Computed values

We ran r2SCAN+rVV10 on Ti-substituted HfO2 with the tetragonal P42/nmc structure and an Ti cation fraction of 12.5% (zero pressure, one Hf28Ti4O64 SQS) (remark: the tetragonal cell is distorted, and is tetragonal only on average) and found that its mean Bader net atomic charge on titanium is 2.34 e, its mean Bader net atomic charge on hafnium is 2.74 e and its mean Bader net atomic charge on oxygen is -1.34 e.
We ran r2SCAN+rVV10 on the P21/c monoclinic phase of Hf0.5Zr0.5O2 with Ti dopants occupying 6.25% of cation sites (coherent with the (001) plane of the polar phase at 0% biaxial strain, in its own most stable orientation, one SQS supercell (Hf15Zr15Ti2O64)) and found that its mean Bader net atomic charge on titanium is 2.35 e, its mean Bader net atomic charge on hafnium is 2.72 e, its mean Bader net atomic charge on zirconium is 2.68 e and its mean Bader net atomic charge on oxygen is -1.34 e.
When tetragonal (P42/nmc) HfO2 with Ti on 12.5% of the cation sites (clamped to the polar phase's (111) plane at -2% biaxial strain, in its own lowest orientation, one quasi-random Hf28Ti4O64 cell) is calculated with r2SCAN+rVV10 (remark: the tetragonal cell is distorted, and is tetragonal only on average; the atoms moved further after the cell was relaxed, which leaves some stress), the mean Bader net atomic charge on titanium is 2.35 e, the mean Bader net atomic charge on hafnium is 2.73 e and the mean Bader net atomic charge on oxygen is -1.34 e.
When Ti-substituted ZrO2 with the tetragonal P42/nmc structure and an Ti cation fraction of 6.25% (coherent with the (001) plane of the polar phase at +1% biaxial strain, in its own most stable orientation, one SQS supercell (Zr30Ti2O64)) is calculated with r2SCAN+rVV10 (remark: the tetragonal cell is distorted, and is tetragonal only on average), the mean Bader net atomic charge on titanium is 2.33 e, the mean Bader net atomic charge on zirconium is 2.69 e and the mean Bader net atomic charge on oxygen is -1.33 e.
We ran r2SCAN+rVV10 on non-polar orthorhombic (Pbcn) HfO2 with Ti on 6.25% of the cation sites (stress-free, one quasi-random Hf30Ti2O64 cell) and found that its mean Bader net atomic charge on titanium is 2.38 e, its mean Bader net atomic charge on hafnium is 2.74 e and its mean Bader net atomic charge on oxygen is -1.36 e.
When polar orthorhombic (Pca21) Hf0.5Zr0.5O2 with Ti on 6.25% of the cation sites (stress-free, one quasi-random Hf15Zr15Ti2O64 cell) is calculated with r2SCAN+rVV10, the mean Bader net atomic charge on titanium is 2.36 e, the mean Bader net atomic charge on hafnium is 2.73 e, the mean Bader net atomic charge on zirconium is 2.69 e and the mean Bader net atomic charge on oxygen is -1.34 e.
When Ti-doped polar orthorhombic HfO2 (Pca2₁) with Ti on 6.25% of cation sites ((111) film, εxx = εyy = +3%, single SQS cell (Hf30Ti2O64)) is calculated with r2SCAN+rVV10, the mean Bader net atomic charge on titanium is 2.36 e, the mean Bader net atomic charge on hafnium is 2.73 e and the mean Bader net atomic charge on oxygen is -1.36 e.
When orthorhombic titanium disilicide (TiSi2) (Fddd, #70) is calculated with r2SCAN, the ⟨q_Bader⟩ (Ti) is 1.25 e and the ⟨q_Bader⟩ (Si) is -0.62 e.
When tetragonal Al1 N2 Ti1 (I41/amd, #141) (chemically ordered alloy) is calculated with r2SCAN, the ⟨q_Bader⟩ (Ti) is 1.85 e, the ⟨q_Bader⟩ (Al) is 2.54 e and the ⟨q_Bader⟩ (N) is -2.19 e.
We ran r2SCAN+rVV10 on Ti-doped polar orthorhombic ZrO2 (Pca2₁) with Ti on 9.38% of cation sites (zero pressure, one Zr29Ti3O64 SQS) and found that its mean Bader net atomic charge on titanium is 2.35 e, its mean Bader net atomic charge on zirconium is 2.69 e and its mean Bader net atomic charge on oxygen is -1.33 e.
When antipolar orthorhombic (Pbca) Hf0.5Zr0.5O2 doped with 9.38 cat.% Ti (zero pressure, one Zr15Hf14Ti3O64 SQS) is calculated with r2SCAN+rVV10, the mean Bader net atomic charge on titanium is 2.36 e, the mean Bader net atomic charge on hafnium is 2.73 e, the mean Bader net atomic charge on zirconium is 2.69 e and the mean Bader net atomic charge on oxygen is -1.34 e.
When Ti-substituted ZrO2 with the tetragonal P42/nmc structure and an Ti cation fraction of 18.8% (zero pressure, one Zr26Ti6O64 SQS) is calculated with r2SCAN+rVV10 (remark: the tetragonal cell is distorted, and is tetragonal only on average), the mean Bader net atomic charge on titanium is 2.35 e, the mean Bader net atomic charge on zirconium is 2.69 e and the mean Bader net atomic charge on oxygen is -1.31 e.
We ran r2SCAN+rVV10 on antipolar orthorhombic (Pbca) Hf0.5Zr0.5O2 doped with 12.5 cat.% Ti (zero pressure, one Hf14Zr14Ti4O64 SQS) and found that its mean Bader net atomic charge on titanium is 2.36 e, its mean Bader net atomic charge on hafnium is 2.73 e, its mean Bader net atomic charge on zirconium is 2.69 e and its mean Bader net atomic charge on oxygen is -1.33 e.
We ran r2SCAN+rVV10 on Ti-substituted HfO2 with the tetragonal P42/nmc structure and an Ti cation fraction of 18.8% (zero pressure, one Hf26Ti6O64 SQS) (remark: the tetragonal cell is distorted, and is tetragonal only on average) and found that its mean Bader net atomic charge on titanium is 2.35 e, its mean Bader net atomic charge on hafnium is 2.73 e and its mean Bader net atomic charge on oxygen is -1.33 e.
We ran r2SCAN+rVV10 on Ti-substituted HfO2 with the tetragonal P42/nmc structure and an Ti cation fraction of 3.12% (zero pressure, one Hf31TiO64 SQS) and found that its mean Bader net atomic charge on titanium is 2.33 e, its mean Bader net atomic charge on hafnium is 2.74 e and its mean Bader net atomic charge on oxygen is -1.36 e.